First-principles data

Calculations on PdLiB (space group No. 216) with DFT (r2SCAN) yield a density of 6.09 g/cm3, a formation energy ΔEcp relative to the most competing phases of 386 meV per atom, a cohesion energy of 3.96 eV per atom and a density of states at the Fermi level of 0.32 per eV per atom. With r2SCAN+U, we obtain for ordered Ba0.5Ca0.5MnO3 (space group No. 20) a formation enthalpy of -2.5 eV per atom. Calculations on Pd3Mn2Rb2Br12 (space group No. 11) with r2SCAN+U+rVV10 yield a magnetic moment per atom of 0.0 μB per atom. With DFT (r2SCAN), we obtain for Pb2Pd3S2 (space group No. 63) an atomic volume of 21 Å³ per atom.